At the EAM (force field) level, Co4Cu3 (I4/mmm) shows a G_Hill of 59.03 GPa, a Hill Young's modulus EH of 155.6 GPa, an elastic constant C11 of 252.3 GPa, an elastic constant C12 of 59.98 GPa, an elastic constant C13 of 120.0 GPa and an elastic constant C33 of 179.8 GPa. At the PET-OMAD-S (machine-learned potential) level, CuNi₂AuIn₂ (Cmmm) (+1.5% axial strain in the [001] direction) shows an energy difference ΔE with respect to the unstrained lattice of 1.926 meV/atom and an applied uniaxial stress (σ > 0 for tension) of 2.424 GPa.